DFT results

According to r2SCAN, BaCuSn₂ (Cmmm) has a unscreened plasma energy of free electrons of 4.13 eV, a least unscreened plasma energy over polarisations of 2.94 eV, a lowest plasmon of 11.50 eV, a sunlight absorbed by an opaque piece of 44 %, a daylight through a 10 nm film of 33 % and a width of hyperbolic range of 0.00 eV. According to r²SCAN shifted to the HSE06 gap, IIrO₆Tl (P312) has a theoretical onset above band gap of 0.04 eV, an onset of direct absorption at 10 per μm of 1.78 eV, a direct absorption at 589 nm of 13 per μm and an efficiency of an ideal solar cell 0.5 μm thick by direct absorption of 29.5 %. According to r2SCAN, HfPd14Cu (P4/mmm) has a plasma frequency of 4.47 eV, a rms Fermi velocity of 3.54 ×10⁵ m/s, a resistivity times mean free path of 10.4 ×10⁻¹⁶ Ω m², a lowest plasma frequency of 3.89 eV, a highest plasma frequency of 4.74 eV and a resistivity times mean free path along best axis of 9.64 ×10⁻¹⁶ Ω m². According to r²SCAN+rVV10, K₂Li₂PaTe₄ (C2/m) has a mean Bader basin volume (K) of 23.2 Å³, a mean Bader basin volume (Li) of 3.9 Å³, a mean Bader basin volume (Pa) of 23.5 Å³ and a mean Bader basin volume (Te) of 52.8 Å³. According to r2SCAN, Hg₂Pt (P4/mmm) has a mean interband ε2 from 800 to 2500 nm of 11. According to r2SCAN, Ge₂NbNi₉ (P4/mmm) has an electrons per atom (filled shells, Nb 4d) of 4.4, a band centre from the Fermi level (filled shells, Nb 4d) of -3.91 eV, an electrons per atom (filled shells, Ni 3d) of 8.9, a band centre from the Fermi level (filled shells, Ni 3d) of -2.36 eV, an electrons per atom (filled shells, Ge 4s) of 1.5 and a band centre from the Fermi level (filled shells, Ge 4s) of -10.11 eV. According to r2SCAN, Au₂BaGaSn (P4/nmm) has a permittivity at 633 nm (ε1) of -6.2 and a permittivity at 633 nm (ε2) of 18. At the r2SCAN level, Y2MgPt3Ga4 (P-4m2) shows a width of hyperbolic range of 0.00 eV and a mean interband ε2 from 800 to 2500 nm of 39.